Calculated properties

[DFT (LDA)] CaSc4Zn5 (P4/mmm, #123): density of states within about 0.2 eV of the Fermi energy = 0.862 states/eV per atom
[PET-MAD-S 1.6 (machine-learned potential)] Mg8HfZr3Pb4 (I4/mmm, #139): B0 = 58 GPa